Formula; Space group; Case; Method; Remark; Result
wurtzite zinc(II) oxide; P63mc; Pd dopant on a Zn site (Pd_Zn), charge +1, spin 3/2, about C3v symmetry, nucleus: Zn with 4 O at 1.96 to 2.01 Å, 3.29 Å from the atom with the most spin, mean of 3 alike; HSE06; -; "quadrupole coupling eQVzz/h of ⁶⁷Zn 9.46 MHz; field-gradient asymmetry η 0.11; net spin on the atom (in its Voronoi cell) 0.003 electrons; net s spin on the atom (in its PAW sphere) -0.001 electrons; net d spin on the atom (in its PAW sphere) 0.004 electrons"
wurtzite aluminium nitride; P63mc; vacancy-Zn pair (V_Al–Zn_Al), charge 0, spin 1, about Cs symmetry, nucleus: Zn with 4 N at 1.98 to 2.04 Å, part of the defect, 3.16 Å from the atom with the most spin; r2SCAN on HSE06 geometries; "the ground state is unsure; may be spin-contaminated"; "quadrupole coupling eQVzz/h of ⁶⁷Zn 14.1 MHz; net spin on the atom (in its Voronoi cell) -0.017 electrons"
rutile stannic oxide; P42/mnm; Zn dopant on a Sn site (Zn_Sn), charge +1, spin 3/2, about Cs symmetry, nucleus: Zn with 3 O at 1.94 to 1.95 Å, part of the defect, 2.36 Å from the atom with the most spin; HSE06; a lower, rearranged state exists; "quadrupole coupling eQVzz/h of ⁶⁷Zn 26.9 MHz; field-gradient asymmetry η 0.26; net spin on the atom (in its Voronoi cell) -0.004 electrons; net s spin on the atom (in its PAW sphere) -0.004 electrons; net p spin on the atom (in its PAW sphere) -0.006 electrons; net d spin on the atom (in its PAW sphere) 0.007 electrons"
α-aluminium oxide; R-3c; Zn-Zn pair (Zn_Al–Zn_Al), charge -1, spin 1/2, about C1 symmetry, nucleus: Zn with 6 O at 1.93 to 2.16 Å, part of the defect, 1.96 Å from the atom with the most spin; r2SCAN on HSE06 geometries; HSE06, which gave the structure, may spread the hole too far; "quadrupole coupling eQVzz/h of ⁶⁷Zn 19.4 MHz; net spin on the atom (in its Voronoi cell) 0.067 electrons"
rock-salt magnesia; -; Zn dopant on a Mg site (Zn_Mg), charge +1, spin 1/2, about D2h symmetry, nucleus: Zn with 6 O at 2.02 to 2.13 Å, part of the defect, 2.02 Å from the atom with the most spin; HSE06; the sign means little, as η is near 1; "quadrupole coupling eQVzz/h of ⁶⁷Zn -21.7 MHz; field-gradient asymmetry η 0.98"
c-elemental silicon; -; Cr-Zn pair (Cr_i–Zn_Si), charge +1, spin 3/2, about C3v symmetry, nucleus: Zn with 4 Si at 2.28 to 2.55 Å and 1 Cr at 2.45 Å, part of the defect, 2.45 Å from the atom with the most spin; DD-PBE0 on HSE06 geometries; may be spin-contaminated; "quadrupole coupling eQVzz/h of ⁶⁷Zn -50.0 MHz; net spin on the atom (in its Voronoi cell) -0.097 electrons"
rutile titania; -; Zn dopant on a Ti site (Zn_Ti), charge -1, spin 1/2, about Cs symmetry, nucleus: Zn with 6 O at 2.05 to 2.11 Å, part of the defect, 2.11 Å from the atom with the most spin; HSE06; this charge is never the stable one; "quadrupole coupling eQVzz/h of ⁶⁷Zn 5.93 MHz; field-gradient asymmetry η 0.63; net spin on the atom (in its Voronoi cell) -0.001 electrons; net s spin on the atom (in its PAW sphere) -0.002 electrons; net p spin on the atom (in its PAW sphere) -0.003 electrons; net d spin on the atom (in its PAW sphere) 0.004 electrons"
monoclinic gallia; -; Zn-Mg pair (Zn_Ga–Mg_Ga), charge -1, spin 1/2, on the Ga site with 4 O at a mean 1.84 Å and the Ga site with 6 O at a mean 2.00 Å, about C1 symmetry, nucleus: Zn with 4 O at 1.89 to 1.99 Å, part of the defect, 1.99 Å from the atom with the most spin; HSE06; -; "quadrupole coupling eQVzz/h of ⁶⁷Zn 24.9 MHz; field-gradient asymmetry η 0.45; net spin on the atom (in its Voronoi cell) 0.005 electrons; net s spin on the atom (in its PAW sphere) -0.003 electrons; net p spin on the atom (in its PAW sphere) -0.006 electrons; net d spin on the atom (in its PAW sphere) 0.014 electrons"